{"formula": "Al4In2TeSe3S2", "case": "sheet", "xc": "PBEsol", "average in-plane Young's modulus of the sheet [N/m]": 61.60}
{"formula": "Mg3Br5Cl", "case": "2D sheet", "xc": "PET-MAD-S 1.6 (machine-learned potential)", "average in-plane Young's modulus of the sheet [N/m]": 35.07}